Calculated properties

| compound | symmetry | system | method | remark | result | experiment |
|---|---|---|---|---|---|---|
| trigonal InAl2As3 | No. 156 | with the lattice vectors of InAl2Sb3 | PBE+D3 | - | theoretical band gap Eg 0.00 eV | - |
| In2AlAsSb2 | Imm2 | - | DFT-r2SCAN | - | cell length a 4.414 angstrom; unit-cell parameter b 13.34 angstrom; c lattice constant 6.255 angstrom; ρ_calc 5.185 g/cm³; average distance from each atom to its closest neighbor 2.623 angstrom; minimum first-shell distance around Al 2.547 angstrom | - |
| alpha-BeCl2 | Ibam | +3.6% biaxial strain in the (001) plane | DFT-r2SCAN | - | theoretical Eg^dir 7.437 eV | - |
| tetragonal ordered AlAs0.4Sb0.6 | No. 119 | (001)-plane biaxial strain: +0.5% | DFT-PBEsol | - | energy relative to the unstrained structure 0.345 meV atom⁻¹; ⟨σ∥⟩ (tension positive) 0.436 GPa | - |
| L12 Ni3Mn | Pm-3m | +1% biaxial strain in the (111) plane, other dimensions held | DFT-PBE | - | density of states within about 0.2 eV of the Fermi energy 1.026 states/eV per atom; DOS spin polarization near EF 8.22 %; max. atomic spin moment ms 3.083 μB | unstrained Ni3Mn (Pm-3m): ordered moment = 3.2 μB (for Mn, ordered alloy) |
| CuAu-ordered Al0.5Ga0.5N | No. 115 | (001)-plane biaxial strain: -1% | r2SCAN+D3(BJ) | - | energy relative to the unstrained structure 1.987 meV atom⁻¹; ⟨σ∥⟩ (tension positive) -2.988 GPa | - |
| ZrCl3 | P63/mcm | - | DFT (LDA) | doubtful: the average over energy may be far from the value at the Fermi level itself, and can even change the other way | density of states within about 0.2 eV of the Fermi energy 0.371 states/eV per atom | - |
| monoclinic PdNi3Si4 | No. 6 | under uniaxial strain of +2.4% in the [001] direction | DFT-r2SCAN | - | density of states within about 0.2 eV of the Fermi energy 0.283 states/eV per atom; energy relative to the unstrained structure 3.926 meV atom⁻¹; uniaxial normal stress (compression negative) 4.006 GPa | - |
| trigonal Hf4Nb | No. 164 | under an applied pressure of 0.5 GPa | DFT-PBE | - | density of states within about 0.2 eV of the Fermi energy 0.864 states/eV per atom | - |
| monoclinic ordered W0.75Mo0.25Ge0.25Si1.75 | No. 8 | - | DFT-r2SCAN | - | cell length a 8.485 angstrom; unit-cell parameter b 3.226 angstrom; c lattice constant 12.47 angstrom; ρ_calc 9.313 g/cm³; average distance from each atom to its closest neighbor 2.592 angstrom; lattice angle β of the conventional cell 106.7 ° | - |
| CrMoN2 | P63/mmc | +2.4% biaxial strain in the (0001) plane | optB88-vdW | - | density of states within about 0.2 eV of the Fermi energy 0.711 states/eV per atom; energy relative to the unstrained structure 18.82 meV atom⁻¹; ⟨σ∥⟩ (tension positive) 14.05 GPa | - |
| Cd4Sb6ICl | C2 | - | PET-OMat-S (machine-learned potential) | - | E_form -0.25 eV per atom | - |
| orthorhombic VTaO4 | No. 65 | under an applied pressure of 5 GPa | DFT-PBEsol | - | volume 10.7 A^3/atom | - |
| monoclinic ZrSn3C4 | No. 6 | under an applied pressure of 3 GPa | DFT-PBEsol | - | ρ_calc 6.981 g/cm³; average distance from each atom to its closest neighbor 1.952 angstrom; mean first-shell distance at the Sn site 2.379 angstrom | - |
| tetragonal ScYN2 | No. 123 | - | DFT (LDA) | - | G_Hill 147.7 GPa; Hill-averaged Young's modulus 354.9 GPa; elastic constant C11 391.0 GPa; elastic constant C12 107.2 GPa; elastic constant C13 94.40 GPa; elastic constant C33 409.2 GPa | - |
| InSc5N6 | P-6m2 | - | MACE-MPA-0 (machine-learned potential) | - | wavenumber of the lowest-lying optical phonon at the Brillouin zone centre (negative if imaginary) 104.0 cm-1 | - |